Computed values

compound; symmetry; system; functional; remark; result
β-ZrF4(100) with one extra ZrF4 unit; -; reaction Zr(PEt3)* + 4 F* → ZrF4(PEt3)(g) at the added Zr atom (originally bonded to 6 F), 1.54 nm² cell; RPBE//r2SCAN+rVV10; "not checked against measurements; a state may be metastable"; energy cost of releasing the etch product from the surface into the gas phase -0.50 eV
cassiterite (SnO2); -; Ir substitutional on Sn, net spin 1 μB at charge +2 and 2 μB at charge +1; r2SCAN + one-dimensional multiphonon theory with HSE06 coupling; "one charge would lose its carrier to a band; depends on where the coupling is taken; such values missed their lab check badly, and real capture can be far faster"; hole capture cross-section σ_p at 300 K via direct multiphonon emission, defect charge q = +1 before capture 1.3e-24 cm²
reaction BH3* + F* → BH2* + HF* on Mo(321) precovered with 10.8 F per nm²; -; 1.11 nm² cell; harmonic transition-state theory on optB88-vdW//rev-vdW-DF2; the same calculation in rev-vdW-DF2 missed its lab check on clean surfaces' barriers; log10 k_b (s⁻¹ per site, unit coverages) at 300 °C 8.3
otherwise clean GaAs(001)-c(4×4)α; -; "reaction C(CH3)3* → H* + CH2C(CH3)2(g) (β-hydride elimination; the group's β H atom goes to a surface Ga atom that is two bonds from its site) at the two atoms of one dimer (Ga-C(CH3)3 and bare As), the dimer is the middle one of its block, 1.28 nm² cell"; r2SCAN+rVV10; -; "R(H-Ga) in the transition-state geometry, new bond 1.64 Å; TS bond length of the C–H bond that is cleaved 1.83 Å; R(Ga-C) in the transition-state geometry, shorter of the two bonds broken 2.31 Å; TS bond length of the longer of the two Ga–C bonds that are cleaved 3.04 Å; lower bound on ν_imag at the transition state 581 1/cm"
the reaction SiF2N(CH3)2* → SiFN(CH3)2* + F* on Si-terminated Mo5Si3(110); -; -; r2SCAN+rVV10//rev-vdW-DF2; not checked against measurements; reaction energy for separately adsorbed reactants and products 0.55 eV
Re/Cu(111) (single adatom); -; -; r2SCAN+rVV10; -; "distance to the closest Cu atom at the transition state for the easiest surface hop 2.42 Å; elevation above the unadsorbed surface's outermost atom at the activated state of the easiest hop 1.91 Å; Bader charge at the transition state for the most favourable hop 0.15 e; adatom spin moment magnitude (Hirshfeld) at the lowest-barrier hopping saddle point 4.01 Bohr magnetons"
Rh in place of one Ti atom 4.6 Å below the Si/Ti-terminated C54-TiSi2(131) surface; -; axes a < b < c; RPBE on rescaled rev-vdW-DF2 geometries; the same calculation in rev-vdW-DF2 missed its lab check on pure metals; substitution energy of Rh for Ti relative to bulk Rh and bulk Ti 0.28 eV
3C-SiC; -; Zn substitutional on Si, 3C polytype, charge -1, spin 1/2, about C3v symmetry, nucleus: C with 3 Si at 1.86 Å and 1 Zn at 2.19 Å, with the most spin; PBEsol on HSE06 geometries; -; "¹³C Fermi contact term a 35.1 MHz; ¹³C anisotropic hyperfine parameter b (A∥ = a + 2b) 35.5 MHz; net unpaired spin inside the atomic Voronoi polyhedron 0.378 electrons"
oxidation of the Si–H bond in the SiGe cluster model Si(GeH3)3–H by ClO⁻ in water; -; 3 further explicit waters, etchant at 1 mol/L, an alternative to the lowest path found, one-step oxidation; ωB97M-V/SMD//B3LYP-D4; "this method missed its lab check; only the oxidant's O transfer was searched, and its Cl transfer may be much faster"; activation free energy at 25 °C (largest rise from the reactants or any earlier minimum) 102.9 kJ mol⁻¹
baddeleyite (ZrO2); -; Ge substitutional on Zr adjacent to a Ti substitutional on Zr, charge +1, spin 1/2, about C1 symmetry, nucleus: Ti with 7 O at 1.84 to 2.44 Å, part of the defect, 2.02 Å from the atom with the most spin; PBEsol on HSE06 geometries; "transition-metal guests' couplings missed their lab check; a lower, rearranged state exists"; "⁴⁷Ti Fermi contact term a_iso 2.93 MHz; dipolar hyperfine constant T for ⁴⁷Ti (A∥ = a_iso + 2T) -0.14 MHz"
Ir(111) with a quarter monolayer of O adsorbed at fcc hollows in a (2×2) pattern; -; Ge atom (bonded to 4 Cl, and to O of the surface) of intact adsorbed GeCl4, coverage 0.98 per nm²; RPBE ΔSCF on r2SCAN+rVV10 geometries; "not checked against measurements; a 3p hole stands in for the 3d one; at best metastable, as a reacted form is lower"; work-function-corrected Ge 3d5/2 binding energy shift vs. Ge with 4 bonded Cl neighbours in GeCl4 vapour (Φ of the adsorbate-free surface added) -3.03 eV
F-substituted rutile GeO2(110) (initially bare, 2.8 O/nm² replaced, 2 F per O); -; reaction O(surface) + 2 HF(g) → 2 F(surface) + H2O(g), 1.07 nm² cell; RPBE//r2SCAN+rVV10; "not checked against measurements; sensitive to the slab's thickness"; "mean energy of reaction for building up this coverage from zero -0.93 eV; mean reaction energy between 1.9 nm⁻² and this coverage -0.79 eV"
reaction Si2Cl6* → 2 SiCl3* on Si-terminated IrSi(011) (axes b < a < c) precovered with 19.1 Ir per nm²; -; 1.57 nm² cell; harmonic transition-state theory on RPBE//rev-vdW-DF2; "the surface itself rearranges; DFT didn't follow the whole path; the saddle is mainly another motion than the bond's breaking; may be too fast, as any rise to the separated fragments isn't counted; the reactant is unbound in this method, so this means little"; "lg(k_fwd/s⁻¹) at 200 °C 2.3; lg(k_fwd/s⁻¹) at 300 °C 4.1; lg(k_fwd/s⁻¹) at 400 °C 5.3"
the intermediate in the aqueous cleavage of the Si-H bond of Si(SiH3)3-H (a cluster model of silicon) by HF; -; "2 further explicit waters, etchant at 1 mol/L, associative path; at this point: adduct"; ωB97M-V/SMD//B3LYP-D4; -; "Wiberg index of the scissile Si–H bond to the leaving group 0.85; IAO atomic charge at the Si centre 0.46 e; IAO charge on the leaving H -0.19 e; Wiberg bond index (WBI) for the new Si-F bond 0.34"
amorphous In-Ga-Zn oxide (In:Ga:Zn = 2:1:2); -; "Ga atom (bonded to 5 O; 3.89 Å from the defect) at interstitial H (charge +1; as a hydroxyl; nearest metals Ga at 2.4 Å, Zn at 2.4 Å, Ga at 2.9 Å, Zn at 3.0 Å and In at 3.3 Å)"; LAK on r2SCAN geometries; "such values missed their lab check; a learned potential made the glass"; ⁷¹Ga quadrupole coupling constant (C_Q) -18.1 MHz
Re on Ta's site in amorphous Ta75Si25; -; mean over sites; RPBE on r2SCAN geometries; "not checked against measurements; a learned potential made the glass; sites were chosen for an easy hop of the host's atom"; "dopant–vacancy pair binding energy, adjacent Ta vacancy, positive if attractive -0.07 eV; migration energy for exchange with a neighbouring Ta vacancy 1.30 eV; E_a(vacancy hop) − E_a(Ta self-hop), from barrier difference minus vacancy binding 0.92 eV"
O dangling bond (backed by one Si) with added H near the interface of SiO2 on Si(111) (model 2); -; 0.7 Å into the amorphous SiO2 from interface 2; r²SCAN; "one site in one model; a lower structure may be missing; the same calculation in HSE06 missed its lab check"; "energy gained by binding H, relative to interstitial H 1.5 Å into a-SiO2, for E_F at the Si valence-band edge 2.53 eV; energy gained by binding H, relative to interstitial H 1.5 Å into a-SiO2, for E_F at the centre of the Si gap 2.69 eV; H dissociation energy to an interstitial site 1.5 Å into a-SiO2, E_F at the Si CBM (positive if bound) 2.69 eV"
sinoite (Si2N2O); -; F substitutional on O adjacent to a F substitutional on O, charge -1, spin 1/2, about Cs symmetry, nucleus: O with 2 Si at 1.63 to 1.64 Å, 3.86 Å from the atom with the most spin, mean of 2 alike; HSE06; this charge is never the stable one; "¹⁷O principal hyperfine coupling constant (smallest in magnitude) -4.26 MHz; intermediate-magnitude principal value of the ¹⁷O hyperfine tensor -4.29 MHz; ¹⁷O HFC principal value A_ii (greatest in magnitude) -5.07 MHz; core correction A_1c to the ¹⁷O Fermi-contact hyperfine coupling 0.06 MHz"
Zr at the coincidence interface of Ir(111) with cubic (3C) SiC(111) terminated by Si; -; one solute atom per 0.77 nm², matched at 4:3 surface cells, rotated by 30°, SiC strained by 1.9% and 1.9%; PBEsol; "not checked against measurements; an idealized interface, with no sites tried inside the SiC"; min E_seg vs. substitutional solute in bulk Ir (E_seg < 0: segregation favored) -0.92 eV
ZnTe:I (F-43m, N_I = 2.8×10²⁰ cm⁻³, 1.56% of Te sites); -; periodic array of neutral dopants, at the undoped r2SCAN+rVV10 lattice, no spin-orbit coupling; LAK on r2SCAN geometries; the same calculation in HSE06 missed its lab check; calculated doping-induced change in the separation of the host-like conduction and valence band edges -0.021 eV
cleavage of the Ge–O bond in Ge(OH)3-OH by OH⁻ in aqueous solution; -; 3 further explicit waters, etchant at 1 mol/L, associative path; LC-ωPBE-D3(BJ)/SMD//B3LYP-D4; "this method missed its lab check; the change with temperature is unreliable"; base-10 logarithm of the per-bond Eyring rate in s⁻¹ at 80 °C and an etchant concentration of 1 mol L⁻¹ 5.9
thermal ALD of NiAl on Al-terminated NiAl(100) from NiCp(NO), then Al(N(CH3)2)3, then H2; -; doses: 10 Pa for 2 s then 100 Pa for 10 s then 100 Pa for 10 s, with 5 s purges; a mean-field microkinetic model on rev-vdW-DF2 (worse than guessing on published processes); "this model missed its lab check; growth from the precursor alone may be false; the precursor already loosens a ligand as it lands; the model has no sink for the precursor's carbon, so any that stays limits growth; saturation is unsure, as dense layers rebuild the surface; no growth of NiAl, with solid AlN favoured; that may be false, as this functional puts deposition too far uphill"; "net Al loading per cycle at T = 100 °C 0.00 atoms/nm²; net Ni loading per cycle at T = 100 °C 0.00 atoms/nm²"
InAl3As4; P-43m; Pt on In's site, an ordered alloy, in the growth that favours it most, with chemical potentials relative to the elements of -1.24 eV for Pt and -0.51 eV for In; r2SCAN with HSE06 band edges; "the defect may not keep this charge in a larger cell; not checked against measurements"; formation energy E_f of the defect with charge +3 for a Fermi level at the top of the valence band 2.60 eV
reaction Ru(MeCp)2* → Ru(MeCp)* + (MeCp)* on Ru(0001) precovered with 7.5 NH per nm²; -; 1.59 nm² cell; rev-vdW-DF2; "this method missed its lab check on clean surfaces' barriers; the layer has a lower arrangement that the search missed; DFT didn't follow the whole path"; "activation energy from the adsorbed reactant 1.95 eV; E_a,app (from the gas-phase reactant) 1.03 eV"
amorphous In-Ga oxide (In:Ga = 2:1); -; "O atom (bonded to 4 In; 2.36 Å from the defect) at interstitial H (charge -1; as a hydroxyl; nearest metals In at 2.4 Å, In at 2.5 Å, In at 2.5 Å, In at 2.9 Å and Ga at 3.2 Å)"; r²SCAN; "not checked against measurements; a learned potential made the glass; it may ionize in a larger cell; metals trap two of the electrons, and in HSE06 such forms are almost never as stable as charge +1; includes a lasting rearrangement of the glass; without the cell's charged background, about 0.2 eV higher per unit of positive charge; with the core hole its sign may differ"; "O 1s binding energy shift in the initial-state approximation, relative to the O mean in the pristine film -0.04 eV; O 1s BE shift (initial state only, same atom, defective minus pristine) -0.09 eV"
corundum (Al2O3); -; Hf substitutional on Al adjacent to a N substitutional on O, charge 0, atom: N with 3 Al at 1.84 to 1.94 Å and 1 Hf at 2.01 Å, part of the defect; HSE06 ΔSCF on r2SCAN geometries; such values missed their lab check; N 1s core-level binding energy shift relative to substitutional N on the O site in charge state -1 0.95 eV
Si–H bond of SiH(CH3)2–H, a cluster model of hydrogen-rich SiC or SiCO, cleaved by OH⁻ in water; -; 3 further explicit waters, etchant at 1 mol/L, associative path; r2SCAN-D4/SMD//B3LYP-D4; "this method missed its lab check; the change with temperature is unreliable"; base-10 logarithm of the per-bond Eyring rate in s⁻¹ at 80 °C and an etchant concentration of 1 mol L⁻¹ 0.7
reaction Al(CH3)2(Cp)* → Al(CH3)2* + (Cp)* on Al/Cu-terminated θ-CuAl2(101); -; -; harmonic transition-state theory on r2SCAN+rVV10//rev-vdW-DF2; the same calculation in rev-vdW-DF2 missed its lab check on barriers; "lg(k_fwd/s⁻¹) at 200 °C 9.6; lg(k_fwd/s⁻¹) at 300 °C 10.3; lg(k_fwd/s⁻¹) at 400 °C 10.7; log10 k_b (s⁻¹ per site, unit coverages) at 300 °C 7.9; reactive sticking coefficient at 300 °C (log10) 0.0"
substitutional C at the Si site near the interface between SiO2 and the polar faces of 4H-SiC; -; 1.3 Å into the amorphous SiO2 from interface 2, the C face, (000-1), of 4H-SiC against SiO2, at a site bonded to 4 O; HSE06; one site in one model; "net spin magnetic moment in charge state +1 1 Bohr magnetons; shortest interatomic distance from the C atom to a bonded neighbour, O, charge state +1 1.276 Å; intrinsic atomic orbital charge, C atom, q = +1 0.76 e; max. Hirshfeld spin per atom (O, q = +1) 0.68 Bohr magnetons"
gaseous CoF(iPr-amd); -; name: (N,N'-diisopropylacetamidinato)fluorocobalt; ωB97M-V//ωB97X-D3(BJ); -; energy change of the anion on relaxation from the neutral geometry -0.37 eV
amorphous InGaZnO_x (In/Ga/Zn molar ratio 2/3/1); -; "O atom (bonded to 1 Ga and 2 Zn; 2.73 Å from the defect) at an O vacancy holding two H (charge +2; as one H on metal and a hydroxyl; the missing O was bonded to 2 In and 1 Ga; nearest metals Ga at 1.8 Å, In at 2.1 Å, In at 2.5 Å, Ga at 2.9 Å and Zn at 3.1 Å)"; LAK on r2SCAN geometries; "such values missed their lab check; a learned potential made the glass"; ¹⁷O quadrupole coupling C_Q (eQV_zz/h) 5.24 MHz
gas-phase dissociative electron attachment e⁻ + NbHEt4 → NbEt4 + H⁻; -; -; B2GP-PLYP-D3(BJ)//ωB97X-D3(BJ); not checked against measurements; thermodynamic threshold (T = 0 K) 1.84 eV